r2SCAN+rVV10 gives SnHf$_{3}$O$_{8}$ (space group Pm$\bar{3}$m) a formation enthalpy of -3.35 eV per atom.